According to GGA-PBEsol, Pd2NiSi4 (C2/m, no. 12) has a 589 nm reflectivity of 55.18 %, a n at 589 nm of 3.281, an extinction coefficient k at 589 nm of 3.310, a n at 193 nm of 1.496 and an extinction coefficient k at 193 nm of 2.340.
According to GGA-PBEsol, Zr4GaB (P4/mcc) has a 589 nm reflectivity of 54.02 %, a n at 589 nm of 2.478, an extinction coefficient k at 589 nm of 3.076, a n at 193 nm of 1.662 and an extinction coefficient k at 193 nm of 2.533.
According to GGA-PBEsol, GaRhZrMg (F-43m, no. 216) (remark: doubtful: the k-mesh, or the interpolation on it, may be too coarse) has a 589 nm reflectivity of 49.59 % and an extinction coefficient k at 589 nm of 2.768.
At the HSE06+BSE level, zincblende GaN shows a 589 nm reflectivity of 17.99 % and a n at 589 nm of 2.473. Experiment gives it a refractive index of 2.5 (zincblende, at 413 nm).
At the GGA-PBEsol level, Al2Tl4Mg2Ca (C2/m, no. 12) shows a 589 nm reflectivity of 77.42 %, a n at 589 nm of 1.899, an extinction coefficient k at 589 nm of 5.025, a n at 193 nm of 0.282 and an extinction coefficient k at 193 nm of 1.704.
At the GGA-PBEsol level, AlNb3C (Cmcm, no. 63) shows a 589 nm reflectivity of 51.56 %, a n at 589 nm of 3.553, an extinction coefficient k at 589 nm of 2.934, a n at 193 nm of 1.964 and an extinction coefficient k at 193 nm of 2.051.
According to rev-vdW-DF2, Sn2CaP2 (R-3m, no. 166) has a 589 nm reflectivity of 46.48 %, an extinction coefficient k at 589 nm of 1.535, a n at 193 nm of 0.599 and an extinction coefficient k at 193 nm of 1.973.
At the TM level, Cd3MgTe4 (Pm-3m, no. 221) shows a 589 nm reflectivity of 39.35 %, a n at 589 nm of 4.277, an extinction coefficient k at 589 nm of 0.603, a n at 193 nm of 1.234 and an extinction coefficient k at 193 nm of 2.353.
According to LAK, Li2RhAl (F-43m) has a 589 nm reflectivity of 67.49 %, a n at 589 nm of 1.765, a n at 193 nm of 1.126 and an extinction coefficient k at 193 nm of 1.170.
At the GGA-PBEsol level, Ge3Si2C (Cm, no. 8) shows a 589 nm reflectivity of 41.19 %, a n at 589 nm of 4.495, an extinction coefficient k at 589 nm of 0.613, a n at 193 nm of 1.044 and an extinction coefficient k at 193 nm of 2.815.
According to GGA-PBEsol, a neutral arsenic-on-aluminum antisite (As(Al)) (site 1 of 3) in Al5GaAs6 (P-4m2, no. 115) (48-atom cell) has a 589 nm reflectivity of 34.68 %, a n at 589 nm of 3.821, an extinction coefficient k at 589 nm of 0.396, a n at 193 nm of 1.127 and an extinction coefficient k at 193 nm of 2.440.
At the MS-B86bl level, TiCu2Al (Fm-3m) shows a 589 nm reflectivity of 42.04 %, a n at 589 nm of 2.617, an extinction coefficient k at 589 nm of 2.231, a n at 193 nm of 1.168 and an extinction coefficient k at 193 nm of 2.568.
According to r2SCAN meta-GGA, Ir2SrBa7S12 (R32, no. 155) has a 589 nm reflectivity of 20.41 %, a n at 589 nm of 2.644, an extinction coefficient k at 589 nm of 0.090, a n at 193 nm of 2.066 and an extinction coefficient k at 193 nm of 1.544.
According to LAK, Ga3AlRh4Li8 (P-43m, no. 215) has a 589 nm reflectivity of 67.05 %, a n at 589 nm of 1.709, an extinction coefficient k at 589 nm of 3.662, a n at 193 nm of 1.184 and an extinction coefficient k at 193 nm of 1.129.
At the r2SCAN meta-GGA level, Mo3TiGe8 (Pm, no. 6) shows a 589 nm reflectivity of 46.98 %, a n at 589 nm of 4.696, an extinction coefficient k at 589 nm of 1.727, a n at 193 nm of 1.626 and an extinction coefficient k at 193 nm of 3.254.
According to MVS, Pt3AuB4 (C222) has a 589 nm reflectivity of 36.93 %, a n at 589 nm of 2.880, an extinction coefficient k at 589 nm of 1.792, a n at 193 nm of 1.728 and an extinction coefficient k at 193 nm of 1.673.
At the GGA-PBEsol level, WHfSiGe3 (C2) shows a 589 nm reflectivity of 51.51 %, a n at 589 nm of 4.392, an extinction coefficient k at 589 nm of 2.674, a n at 193 nm of 1.681 and an extinction coefficient k at 193 nm of 3.245.
At the GGA-PBEsol level, a hydrogen-for-silicon substitution (H(Si)) in 2H-SiC (1 in 24) shows a 589 nm reflectivity of 20.60 %, a n at 589 nm of 2.619, an extinction coefficient k at 589 nm of 0.312, a n at 193 nm of 3.746 and an extinction coefficient k at 193 nm of 2.401.
At the r2SCAN meta-GGA level, a calcium-for-gadolinium substitution (Ca(Gd)) in InCu4Gd (F-43m, no. 216) (1 in 4) shows a 589 nm reflectivity of 74.77 %, a n at 589 nm of 2.910, an extinction coefficient k at 589 nm of 5.555, a n at 193 nm of 0.980 and an extinction coefficient k at 193 nm of 2.083.
At the GGA-PBEsol level, WHfSi2C4 (P3m1, no. 156) shows a 589 nm reflectivity of 34.67 %, a n at 589 nm of 3.060, an extinction coefficient k at 589 nm of 1.501, a n at 193 nm of 2.581 and an extinction coefficient k at 193 nm of 2.361.
At the GGA-PBEsol level, Mo4W2Si3 (C2) shows a 589 nm reflectivity of 53.62 %, a n at 589 nm of 4.491, an extinction coefficient k at 589 nm of 2.929, a n at 193 nm of 1.186 and an extinction coefficient k at 193 nm of 2.435.
According to GGA-PBEsol, Cu5Mo (P2/m, no. 10) has a 589 nm reflectivity of 52.80 %, a n at 589 nm of 3.575, an extinction coefficient k at 589 nm of 3.060, a n at 193 nm of 1.532 and an extinction coefficient k at 193 nm of 1.907.
According to r2SCAN meta-GGA, an indium-for-zirconium substitution (In(Zr)) in ZrNa2TeO6 (R-3, no. 148) (1 in 4) has a 589 nm reflectivity of 8.716 %, a n at 589 nm of 1.837, an extinction coefficient k at 589 nm of 0.020, a n at 193 nm of 2.156 and an extinction coefficient k at 193 nm of 0.883.
According to GGA-PBEsol, Al6Cu (R-3, no. 148) has a 589 nm reflectivity of 83.52 %, a n at 589 nm of 2.187, an extinction coefficient k at 589 nm of 6.551, a n at 193 nm of 0.290 and an extinction coefficient k at 193 nm of 2.239.